Computed values

According to r²SCAN+rVV10, P substituting for Se (P_{Se}) (site 2 of 6) in HfPt3Se6Te2 (space group P3m1) (1 of 18 replaced) (remark: doubtful: it includes the strain energy of another functional's geometry) has an energy of substitution of 0.83 eV.
At the MACE-MPA-0 (machine-learned potential) level, Ni substituting for Ir (Ni_{Ir}) in IrAg2CuAl4 (space group P3m1) (1 of 4 replaced) shows an energy of substitution of 0.79 eV.
According to rVV10, a Li substitutional (Li_{C}) in rhombohedral graphite (carbon) (space group R-3m) (1 of 50 replaced) has an energy of substitution of 6.52 eV.
At the HSE06 hybrid DFT level, Li substituting for Ag (Li_{Ag}) (13-fold site) in TiAg2Cu3Al4 (space group Cm) (1 of 6 replaced) shows an energy of substitution of -0.33 eV.